Computed values

compound, symmetry, functional, min. optical phonon freq. at Γ (imag. as negative) [1/cm]
hexagonal Au6InSn, "P-6m2, #187", DFT-PBEsol, 38.26